DFT-r2SCAN predicts that K2CuAgHf2Se6 (space group Amm2) (on the lattice of K2CuAgHf2S6) has an average nearest-neighbor distance ⟨dNN⟩ of 2.597 Å and a mean distance between the Se site and its first-shell neighbors of 2.590 Å.
DFT-r2SCAN gives ZnSiSe (space group P3m1) (using the ZnGeSe cell parameters) an average nearest-neighbor distance ⟨dNN⟩ of 2.637 Å and a Si-site bond length averaged over the 6 nearest neighbours of 2.638 Å.
rVV10 gives C6H23N3NiO7Se (space group P-1) (using the C6H23N3NiO7S cell parameters) an average nearest-neighbor distance ⟨dNN⟩ of 1.158 Å and a Se-site bond length averaged over the 4 nearest neighbours of 1.687 Å.
DFT-r2SCAN predicts that Ag5FCl4 (space group I4/mmm) (+2.4% biaxial strain in the (001) plane, other dimensions held) has an average nearest-neighbor distance ⟨dNN⟩ of 2.567 Å, a shortest F–neighbor distance in the first coordination shell of 2.495 Å and a largest F–ligand distance in the first coordination shell of 2.633 Å.
DFT-r2SCAN gives Ca2Cu3AlSn4 (space group P-4m2) (on the lattice of Ca2Cu3AlGe4) an average nearest-neighbor distance ⟨dNN⟩ of 2.570 Å and a mean distance between the Sn site and its first-shell neighbors of 2.511 Å.
DFT-r2SCAN predicts that intermetallic Zr4RhGa (space group P4/mcc) (using the Zr4CoGa cell parameters) has an average nearest-neighbor distance ⟨dNN⟩ of 2.765 Å and a Rh-site bond length averaged over the 10 nearest neighbours of 2.772 Å.
DFT-r2SCAN predicts that gamma-MoC (space group P-6m2) (+3.6% shear strain between [0001] and [11-20]) has an average nearest-neighbor distance ⟨dNN⟩ of 2.160 Å, a shortest Mo–neighbor distance in the first coordination shell of 2.160 Å and a largest Mo–ligand distance in the first coordination shell of 2.228 Å.
DFT-PBEsol predicts that intermetallic ScWCo (space group Imma) (remark: doubtful) has an average nearest-neighbor distance ⟨dNN⟩ of 2.658 Å and a c-axis lattice parameter of 7.030 Å.